First-principles data

Crystal; Symmetry; Case; Theory; Remark; Result
RuAg2O2F4; C2/m; ε_biax = -3% in the (010) plane; BLYP; -; calculated energy gap 0.71 eV
AlAu3O6; P-1; -; PBEsol; doubtful: it relaxed to a cell whose proportions differ from the given one's by over 8%; "transverse elastic wave velocity in the polycrystal 2.222 km/s; Debye temperature derived from elastic moduli 323.4 K"
Sc2In2GaN5; R3m; -; PET-OMAD-S (machine-learned potential); -; V/N 11.4 Å3/atom
Na2SiSe3; Cmc21; -1% biaxial strain in the (001) plane; PBEsol; -; V/N 27.1 Å3/atom